Computed values

NiCu3Ag2 in #164 (-1% uniaxial strain along [0001]) was studied in EAM (force field), where its strain energy per atom equals 0.624 meV atom⁻¹ and its uniaxial tensile stress (negative in compression) equals -1.438 GPa.
Mg3VO4 in #13 (-3.6% biaxial strain in the (100) plane, other dimensions held) was studied in PET-OMat-S (machine-learned potential), where its strain energy per atom equals 32.84 meV atom⁻¹ and its direction-averaged in-plane stress σip (positive for tension) equals -15.68 GPa.
SO3 in #14 (+0.75% biaxial strain in the (001) plane) was studied in SevenNet-l3i5+D3(BJ) (machine-learned potential), where its strain energy per atom equals 0.184 meV atom⁻¹ and its direction-averaged in-plane stress σip (positive for tension) equals 0.282 GPa.
LaInO3 in P63/mmc (-3% uniaxial strain along [11-20]) was studied in vdW-DF3-opt1, where its strain energy per atom equals 5.988 meV atom⁻¹ and its uniaxial tensile stress (negative in compression) equals -4.015 GPa.
ordered AlAs0.2Sb0.8 in #160 (-2.4% biaxial strain in the (0001) plane) was studied in r2SCAN, where its strain energy per atom equals 13.70 meV atom⁻¹ and its direction-averaged in-plane stress σip (positive for tension) equals -3.353 GPa.
RbRaF6 in Pm-3 (-1% uniaxial strain along [001]) was studied in PET-MAD-S 1.6 (machine-learned potential), where its strain energy per atom equals -0.498 meV atom⁻¹ and its uniaxial tensile stress (negative in compression) equals -0.069 GPa.
β1-Cu3Al in Fm-3m (+1.5% uniaxial strain along [111], other dimensions held) was studied in PET-OMat-S (machine-learned potential), where its strain energy per atom equals 2.202 meV atom⁻¹ and its uniaxial tensile stress (negative in compression) equals 3.724 GPa.
In2O3 in #60 (+1.5% uniaxial strain along [010], other dimensions held) was studied in CHGNet 0.3.0 (machine-learned potential), where its strain energy per atom equals 1.860 meV atom⁻¹ and its uniaxial tensile stress (negative in compression) equals 3.207 GPa.
Within Tersoff (force field), 33R-SiC in R3m (-0.5% biaxial strain in the (11-20) plane) is found to have a strain energy per atom of 0.877 meV atom⁻¹ and a direction-averaged in-plane stress σip (positive for tension) of -2.893 GPa.
Within PBEsol, ordered AlP0.6Sb0.4 in #160 (-3% biaxial strain in the (10-10) plane) is found to have a strain energy per atom of 18.03 meV atom⁻¹ and a direction-averaged in-plane stress σip (positive for tension) of -4.137 GPa.
Within PBEsol, low-pressure Mg3BN3 (-0.5% biaxial strain in the (11-20) plane) is found to have a strain energy per atom of 0.388 meV atom⁻¹ and a direction-averaged in-plane stress σip (positive for tension) of -0.918 GPa.
Within r2SCAN, BaGeAs2O8 in #12 (-2% biaxial strain in the (001) plane) is found to have a strain energy per atom of 7.073 meV atom⁻¹ and a direction-averaged in-plane stress σip (positive for tension) of -4.152 GPa.
Within rVV10, 1T-HfSe2 in #164 (-3.6% biaxial strain in the (0001) plane) is found to have a strain energy per atom of 29.50 meV atom⁻¹ and a direction-averaged in-plane stress σip (positive for tension) of -5.267 GPa.
beta-GaSe (+1% biaxial strain in the (10-10) plane) was studied in r²SCAN+D3(BJ), where its strain energy per atom equals 1.052 meV atom⁻¹ and its direction-averaged in-plane stress σip (positive for tension) equals 0.671 GPa.
B2NP in #115 (-2% uniaxial strain along [001]) was studied in GFN1-xTB (tight binding), where its strain energy per atom equals 4.326 meV atom⁻¹ and its uniaxial tensile stress (negative in compression) equals -7.747 GPa.
Within PET-OMAD-S (machine-learned potential), K2NiF4-type Ba2SnO4 (+1% uniaxial strain along [001], other dimensions held) is found to have a strain energy per atom of 0.918 meV atom⁻¹ and a uniaxial tensile stress (negative in compression) of 1.787 GPa.
Sn2PtS4Se2 in #12 (+0.5% biaxial strain in the (100) plane) was studied in r²SCAN+D3(BJ), where its strain energy per atom equals 0.238 meV atom⁻¹ and its direction-averaged in-plane stress σip (positive for tension) equals 0.330 GPa.
Within PBEsol, zinc blende GaAs (+3.6% uniaxial strain along [111]) is found to have a strain energy per atom of 10.98 meV atom⁻¹ and a uniaxial tensile stress (negative in compression) of 4.481 GPa.
Sc2InAl3N6 in #164 (+1.6% biaxial strain in the (0001) plane) was studied in PET-OMAD-S (machine-learned potential), where its strain energy per atom equals 8.413 meV atom⁻¹ and its direction-averaged in-plane stress σip (positive for tension) equals 8.243 GPa.
Within PBEsol, rock-salt ZrN in Fm-3m (-1.6% biaxial strain in the (111) plane) (remark: doubtful) is found to have a strain energy per atom of 7.865 meV atom⁻¹.
Within LDA, ordered LiCl0.5I0.5 in #122 (+3% biaxial strain in the (001) plane) is found to have a strain energy per atom of 1.862 meV atom⁻¹ and a direction-averaged in-plane stress σip (positive for tension) of 0.365 GPa.
Within OFR2, ZnTe in F-43m (+2.25% shear strain between [110] and [001]) is found to have a strain energy per atom of 2.105 meV atom⁻¹ and a τ_shear of 0.745 GPa.
Within r2SCAN, CaSbO2Cl in #11 (+2% biaxial strain in the (001) plane, other dimensions held) is found to have a strain energy per atom of 5.414 meV atom⁻¹ and a direction-averaged in-plane stress σip (positive for tension) of 2.169 GPa.
Cu2SnTe3 in #44 (-0.8% biaxial strain in the (001) plane) was studied in HSE06, where its strain energy per atom equals 0.731 meV atom⁻¹ and its direction-averaged in-plane stress σip (positive for tension) equals -0.513 GPa.
ordered AlP0.4As0.6 in #119 (-2% biaxial strain in the (110) plane) was studied in PBEsol, where its strain energy per atom equals 6.526 meV atom⁻¹ and its direction-averaged in-plane stress σip (positive for tension) equals -2.446 GPa.
Within r2SCAN, In2AlN3 in #156 (-0.5% uniaxial strain along [0001]) is found to have a strain energy per atom of 0.340 meV atom⁻¹ and a uniaxial tensile stress (negative in compression) of -1.416 GPa.
LiCuGa2Se4 in #82 (+0.75% uniaxial strain along [110]) was studied in r2SCAN, where its strain energy per atom equals 0.260 meV atom⁻¹ and its uniaxial tensile stress (negative in compression) equals 0.490 GPa.
In3Ga4P6As in #160 (-3% biaxial strain in the (0001) plane) was studied in PBEsol, where its strain energy per atom equals 21.11 meV atom⁻¹ and its direction-averaged in-plane stress σip (positive for tension) equals -5.180 GPa.
SnPb4SeTe4 in #12 (-1% uniaxial strain along [001]) was studied in MACE-MPA-0 (machine-learned potential), where its strain energy per atom equals 0.365 meV atom⁻¹ and its uniaxial tensile stress (negative in compression) equals -0.339 GPa.
B3N2P in #119 (+0.75% biaxial strain in the (110) plane) was studied in r2SCAN, where its strain energy per atom equals 1.598 meV atom⁻¹ and its direction-averaged in-plane stress σip (positive for tension) equals 4.815 GPa.
CoGe2 in #64 (+1.5% biaxial strain in the (100) plane) was studied in PET-MAD-S 1.6 (machine-learned potential), where its strain energy per atom equals 4.281 meV atom⁻¹ and its direction-averaged in-plane stress σip (positive for tension) equals 3.279 GPa.
In2Al5As6Sb in #160 (-1.5% biaxial strain in the (0001) plane) was studied in PBEsol, where its strain energy per atom equals 4.216 meV atom⁻¹ and its direction-averaged in-plane stress σip (positive for tension) equals -1.911 GPa.